DFT results

Crystal; System; Theory; Remark; Mean Born effective charge of Y along a [e]; Mean Born effective charge of Y along b [e]; Mean Born effective charge of Y along c [e]; Mean Born effective charge of O along a [e]; Mean Born effective charge of O along b [e]; Mean Born effective charge of O along c [e]
Y/W co-substituted anatase TiO2 with 2 Y and 1 W on the Ti sublattice per 16 f.u.; lowest in energy of the arrangements tried, cell shape and volume relaxed, space group P1, parent anatase cell axes with a ≤ b; PBEsol on r²SCAN+rVV10 geometries; not checked against measurements; 3.97; 4.32; 4.42; -3.07; -2.97; -2.65